{"compound": "CaNiSi2", "system": "(11-20) slab, about 8 Å thick, orientation given in the ordered crystal's axes, with strontium in place of the outermost calcium", "method": "HSE03+SOC", "calculated band gap [eV]": 0.0}
{"compound": "Hg2ZnTe3 (11-20)", "space_group": "P3m1", "system": "6.7 Å thin film", "method": "HSE12s", "calculated band gap [eV]": 1.7}
{"compound": "Hf3Pt2PdZnIn2", "system": "(010) film, about 13 Å thick ({10-10} on the underlying hexagonal axes)", "method": "DFT-HSE06", "calculated band gap [eV]": 0.0}
{"compound": "Bi5Sb7", "system": "(010) slab, film thickness ca. 13 Å, Miller–Bravais indices {11-20} in the hexagonal parent, As substitution at the outermost Sb positions", "method": "DFT-r2SCAN", "calculated band gap [eV]": 0.3}
{"compound": "D019 Fe3Ge (10-10)", "system": "4.4 Å thin film", "method": "DFT-HSE06", "calculated band gap [eV]": 0.0}
{"compound": "Pt2B (010)", "space_group": "Pnnm", "system": "5.6 Å thin film", "method": "DFT-HSE06", "calculated band gap [eV]": 0.0}
{"compound": "BaZnGa (11-20)", "space_group": "P6_3/mmc", "system": "10.9 Å thin film", "method": "DFT-HSE06", "calculated band gap [eV]": 0.0}
{"compound": "AlSnTe", "space_group": "C2/m", "method": "TASK", "calculated band gap [eV]": 0.6}
{"compound": "KAl2NbO6", "space_group": "C2/c", "method": "HISS+SOC", "calculated band gap [eV]": 6.6}
{"compound": "La2WN4", "space_group": "Fddd", "method": "HISS", "calculated band gap [eV]": 2.9}
{"compound": "AlNbC2", "space_group": "R-3m", "method": "DFT-r2SCAN", "calculated band gap [eV]": 0.0}
{"compound": "BaIrGe (100)", "space_group": "P4/nmm", "system": "4.2 Å thin film", "method": "DFT-HSE06", "calculated band gap [eV]": 0.0}
{"compound": "MoRh2 (100)", "space_group": "Pnma", "system": "9.4 Å thin film", "method": "DFT-r2SCAN", "calculated band gap [eV]": 0.0, "measured": "bulk MoRh2 (ε, hexagonal, P63/mmc): band gap 0 eV (a metal, no gap)"}
{"compound": "La2CoNiN", "space_group": "P4/mmm", "method": "DFT-PBEsol", "calculated band gap [eV]": 0.0}
{"compound": "Nb3N (001)", "space_group": "Pnma", "system": "8.1 Å thin film", "method": "HISS+SOC", "calculated band gap [eV]": 0.0}
{"compound": "As4SeS3Br4", "space_group": "Cm", "method": "DD-r2SCANH", "calculated band gap [eV]": 2.4}